Simulation summary

According to hybrid DFT (HSE06), a Hf(Zr) center (next to 1 B and 5 N) in tetragonal Zr5BN4 (I4/m) (1 in 15) has a substitution energy of 0.06 eV. According to DFT (r2SCAN), a Ca(Hf) center in cotunnite HfO2 (1 in 16) (remark: doubtful) has a substitution energy of 6.73 eV. At the BEEF-vdW level, a Sn(Al) center (site 3 of 4) in rhombohedral Al4Hf2ZrC6 (R3m) (1 in 16) (remark: doubtful: it includes the strain energy of another functional's geometry) shows a substitution energy of 2.16 eV. According to optB88-vdW, a P(Se) center (site 1 of 2) in tetragonal YCu2BiO2Se2 (P4mm) (1 in 8) (remark: doubtful: it includes the strain energy of another functional's geometry) has a substitution energy of 0.94 eV. At the SevenNet-l3i5 (machine-learned potential) level, Br substituting for Te in La4SbAs2Te (P2/m) (1 in 4) shows a substitution energy of -0.20 eV. At the GAM level, an As(Si) center in cubic Sc3SiC (Pm-3m) (1 in 7) (remark: doubtful: it includes the strain energy of another functional's geometry) shows a substitution energy of -0.23 eV. At the DFT (LDA) level, a Zn(Pd) center in δ-Pd2Al3 (1 in 18) (remark: doubtful: it includes the strain energy of another functional's geometry) shows a substitution energy of 1.78 eV. At the WC level, Se substituting for O in SrB2MnO6 (R-3) (1 in 24) (remark: doubtful: it includes the strain energy of another functional's geometry) shows a substitution energy of 4.75 eV. At the PET-OMat-S (machine-learned potential) level, a Sn(Bi) center (site 2 of 2) in rhombohedral Sr3BiO6 (R-3) (1 in 4) shows a substitution energy of -0.50 eV. According to optPBE-vdW, a Nb(Ti) center in tetragonal Ti2InAl (P4/mmm) (1 in 16) (remark: doubtful: it includes the strain energy of another functional's geometry) has a substitution energy of 0.24 eV. According to hybrid DFT (HSE06), a S(N) center (site 2 of 2) in triclinic Ga7N2P3As2 (P1) (1 in 4) (remark: doubtful) has a substitution energy of -0.66 eV. At the BLYP level, Rh substituting for Ni in wolframite-type NiMoO4 (P2/c) (1 in 4) (remark: not the ground state; doubtful: it includes the strain energy of another functional's geometry) shows a substitution energy of 0.54 eV.